DFT results

LaFI2 (space group P63/mmc) was studied in TASK (remark: doubtful: the run may have ended in a false, metastable or unconverged electronic or spin state), where its calculated smallest direct gap equals 3.766 eV.